DFT results

Formula	Symmetry	System	Method	Remark	Result
Hf on Mo's site in a stack of monoclinic HfO2(010) between Mo(110) electrodes with 5.6 more O per nm²	-	outermost electrode layer at interface 1, site coordinated by 9 Mo + 2 O, 9.4×10¹³ cm⁻²	r2SCAN	one site in one model; not checked against measurements	formation energy at the electrode's Fermi level (against hcp Hf and bcc Mo) -1.85 eV
bare hexagonal La2O3(0001)	-	surface O atom (bonded to 4 La; 1.0 Å below the adsorbate-free surface's top heavy atom) beside reacted Si2H6 (split into SiH3 (on O) and SiH3 (on La)), coverage 0.83 per nm²	PBEsol ΔSCF on r²SCAN+rVV10 geometries	its lab check passed, but had no case like this; other products may be lower; a little less sure, as it converged slowly	binding energy E_b of the oxygen 1s level with respect to the vacuum level of the surface without adsorbates (calibrated to one measured line) 533.25 eV
zinc-blende GaP	-	Cl-for-P substitution, spin state with total moment 1 μB for defect charge +1 and 0 μB for defect charge 0	DD-r²SCAN + one-dimensional multiphonon theory with HSE06 coupling	one charge is never the lowest (negative U); one vibration describes it poorly; from an extrapolated curve; such values missed their lab check badly, and real capture can be far faster	hole capture cross section by direct multiphonon emission at 300 K for the defect in charge state 0 8.4e-15 cm²
Al₃Ir	P6₃/mmc, hexagonal	free-standing 1.2 nm thick (10-10) film, thickness 10 atomic layers, two Al-terminated surfaces, T = 300 K, I ∥ [0001]	PBEsol on rescaled r²SCAN geometries	not checked against measurements; partly reconstructed from the ideal cut	ballistic conductance per unit width 2.70 G₀/nm; G_ballistic/A 0.174 ×10¹⁵ S/m²; area-normalized ballistic conductance relative to bulk 0.444; fraction of bulk conductivity at the same constant scattering time 0.230
YAG (Y3Al5O12)	Ia-3d	As on Y's site	r2SCAN	-	Bader charge of the As atom in charge state -2 0.68 e
Y atom occupying an Ru site in amorphous Ru₇₀Ta₃₀	-	unweighted average over sites	PBEsol on r²SCAN geometries	not checked against measurements; a learned potential made the glass; some hops differ from the host atom's; only 1 site gave a value; sites were chosen for an easy hop of the host's atom	vacancy binding energy, E_b, with a neighbouring Ru vacancy (positive if attractive) 2.08 eV
reaction Ni(tmeda)Cl* → NiCl* + tmeda* on Al-terminated NiAl(100)	-	tmeda: tetramethylethylenediamine	optB88-vdW//rev-vdW-DF2	the same calculation in rev-vdW-DF2 missed its lab check; no saddle was found on the path	activation energy along the proposed path, from the adsorbed reactant 0.50 eV
surface step N₂H₄* + I* → NH₂NH* + HI* on an Mo(110) slab carrying 5.3 preadsorbed I atoms per nm²	-	simulation cell of 1.12 nm² in the surface plane	RPBE//rev-vdW-DF2	the layer rearranges into a higher form than its reference, and a lower one may exist; the barrier may be too high, as the path starts above the reactants' lowest state	E_act vs. separately adsorbed reactants 1.30 eV
rhombohedral BaTiO₃	-	P-for-Ti substitution, atoms exchanged with reservoirs of the pure elements	HSE06	a hybrid suits this metal reservoir poorly; not checked against measurements	midgap formation energy 2.67 eV; equilibrium charge state for a mid-gap Fermi level 1 e; energy of formation for net charge +1 with the electron chemical potential at the VBM 0.60 eV
SiF₃–N(CH₃)₂ + H2O (aqueous Si–N cleavage, SiCN cluster model)	-	model with 3 extra explicit waters, reacting associatively in pure water	ωB97M-V/SMD//B3LYP-D4	this method missed its lab check; a structure keeps a stray imaginary mode	electronic energy ΔE of the second TS (transfer of H) measured from the separated reactants -17.6 kJ mol⁻¹
diamond (C)	-	substitutional Zn atom, spin state with total moment 3 μB for defect charge +1 and 2 μB for defect charge 0	HSE06	the spin is unsure; such energies were too low in their lab check	vertical optical emission energy, conduction band to defect, charge +1 before capture 4.15 eV; Franck-Condon photoionization energy for electron release from charge 0 4.51 eV; photon energy of vertical emission on hole capture at charge 0, if radiative 0.78 eV; Franck-Condon photoionization energy for hole release from charge +1 1.15 eV
Ga vacancy near the interface of Si₃N₄ on polar Al₀.₂₅Ga₀.₇₅N	-	3.2 Å inside Al₀.₂₅Ga₀.₇₅N from interface 1, where its (0001) metal face meets Si₃N₄	HSE06	one site in one model; a metastable level; the defect moves or rebonds away from this site; includes a wider rearrangement of the stack; a broken-symmetry spin state; this method missed its lab check	+2/+1 CTL relative to the Al₀.₂₅Ga₀.₇₅N VBM 0.89 eV
SnSSe/PtSe₂ heterobilayer (SnSSe on top, ordered Se-Sn-S from the bottom) under interlayer sliding from AbC AcB to AbC BaC stacking	-	sites labeled bottom to top, uppercase for anions and lowercase for cations, strained to the same lattice parameter	LDA	not checked against measurements; rough, as the gap is nearly or fully closed; the LDA lacks long-range dispersion	binding energy between the layers in the AbC BaC stacking 13.03 meV/Å²
surface reaction Ta(CH₃)(NH)Cl₂* → Ta(CH₃)Cl₂* + NH* on the N termination of ε-phase TaN(10-11)	-	-	optB88-vdW//rev-vdW-DF2	the same calculation in rev-vdW-DF2 missed its lab check; the saddle has no imaginary mode on a rigid slab; the barrier may be far too high, as the path may not begin at the reactant's lowest pose	intrinsic activation energy of the surface step, from the adsorbed reactant 0.81 eV
an O vacancy with added NH near the interface of amorphous Al2O3 on amorphous In3GaZn2O8	-	0.4 Å into the amorphous In3GaZn2O8 from interface 1	TASK	one site in one model; a metastable level in HSE06; the glass itself may hold the carrier; the passivant doesn't stay bonded at the defect; includes a wider rearrangement of the stack; its depth differs with its charge; the same calculation in HSE06 missed its lab check	(+4/+3) charge transition level above the VBM of amorphous In₃GaZn₂O₈ 0.15 eV
P21/c HfO₂ with 6.25% of the cations replaced by Tb, charge-balanced by O vacancies at 1.56% site concentration	-	cell and ions relaxed to zero stress, single Hf₃₀Tb₂O₆₃ SQS cell	r²SCAN+rVV10	-	average clamped static dielectric constant 17.1; minimum principal static dielectric constant (clamped, constant strain) 14.4; intermediate principal low-frequency dielectric constant at constant strain, ionic plus electronic 17.6; greatest principal value of the static relative permittivity tensor at zero strain change 19.2
freestanding (110)-oriented rutile GeO₂ (P42/mnm) film 4 cation layers thick	-	2×1 slab model with a 36 Å² cross section, 4 HF added to each of its two faces	PBEsol on r²SCAN+rVV10 geometries	not checked against measurements	surface formation energy (mean of both faces, relative to the crystal and free HF at 0 K) -0.9 J/m2; 0 K formation energy E_f relative to bulk rutile (P42/mnm) and HF(g) -237.7 meV per cation; ΔE_ads per HF vs. the bare slab (exothermic if negative) -1.034 eV
RuH₂(PF₃)₄(ads) → RuH(PF₃)₄(ads) + H(ads) on RuAl(110) with mixed Al/Ru termination	-	-	harmonic transition-state theory on optB88-vdW//rev-vdW-DF2	the same calculation in rev-vdW-DF2 missed its lab check on barriers; a pose with a barely broken bond is lower; an earlier saddle may be higher; further bonds break past the saddle	base-10 logarithm of the forward reaction rate constant in s⁻¹ at 200 °C 12.9; base-10 logarithm of the forward reaction rate constant in s⁻¹ at 300 °C 12.9; base-10 logarithm of the forward reaction rate constant in s⁻¹ at 400 °C 12.9
amorphous In-Zn mixed oxide with a molar In-to-Zn ratio of 1:2	-	O atom (bonded to 2 In and 2 Zn at 1.93 to 2.26 Å), quenched sample no. 5, free of defects	r²SCAN with semicore states	such values missed their lab check; a learned potential made the glass	¹⁷O quadrupolar coupling constant C_Q 2.67 MHz
zero-bias junction of FE HfO₂(001) (Pca2_1) with Ti-terminated TiN(111) on both sides	-	8 cation planes thick, rock-salt TiN strained to fit the film, abrupt single-domain model, polarization counted from cubic fluorite, with 1/2 O removed for each outermost cation at its top interface, at the bottom electrode	spin-polarized r²SCAN+rVV10 on geometries relaxed without spin	the same calculation in r2SCAN+rVV10 missed its lab check; electrons in the film probably pin an interface's barrier; includes any change in the interface's bonding	ΔΦ_B for electrons (P away from electrode − P toward electrode) -0.27 eV
gas-phase protolysis Ir(cod)Cp + HCl → Ir(cod)Cl + CpH	-	cod: 1,5-cyclooctadiene	ωB97X-D3(BJ)	-	d(Ir-C) for the reacting bond of reactant 1 2.19 Å; Mayer bond order of the first reactant's reacting iridium–carbon bond 1.99; Hirshfeld charge of Ir in the first reactant 0.19 e; d(H–Cl) of the reacting bond in the second reactant 1.28 Å; Mayer bond index for the H-Cl bond that reacts in the second reactant 0.99
amorphous Ga-Zn mixed oxide with a molar Ga-to-Zn ratio of 5:1	-	O atom (bonded to 3 Ga; 3.21 Å from the defect) at an O vacancy (charge +2; the missing O was bonded to 3 Ga; nearest metals Ga at 1.7 Å, Ga at 2.4 Å, Ga at 2.7 Å, Ga at 2.9 Å and Ga at 3.2 Å)	LAK on r²SCAN geometries	such values missed their lab check; a learned potential made the glass	¹⁷O quadrupolar coupling constant C_Q 4.61 MHz
one adsorbed C atom on the bare (110) surface of GaAs	-	-	HSE06//r²SCAN+rVV10	the same calculation in r2SCAN+rVV10 missed its lab check on barriers; the adatom is metastable, as it's lower once it enters or rearranges the surface; it may sink or react before it hops; assumes that the spin changes freely along the path	adatom migration barrier for hopping in the most favorable direction 1.053 eV; hopping diffusion barrier along the second easiest direction 2.163 eV
gas-phase ligand exchange TiCpCl3 + AlH3 → TiHCl3 + AlH2Cp	-	-	ωB97M-V//ωB97X-D3(BJ)	not checked against measurements	enthalpy change of the reaction at 298 K 104.2 kJ mol⁻¹; Gibbs free energy change for the reaction at 100 °C and 1 bar 93.6 kJ mol⁻¹; Gibbs free energy change for the reaction at 200 °C and 1 bar 90.9 kJ mol⁻¹; Gibbs free energy change for the reaction at 300 °C and 1 bar 88.2 kJ mol⁻¹; Gibbs free energy change for the reaction at 400 °C and 1 bar 85.5 kJ mol⁻¹